Simulation summary

crystal, system, theory, surface energy of the most stable (001) termination in the As-rich limit [J/m²]
chalcopyrite ZnSnAs2, "face: (0 0 1), rich: As", r2SCAN+rVV10, 0.66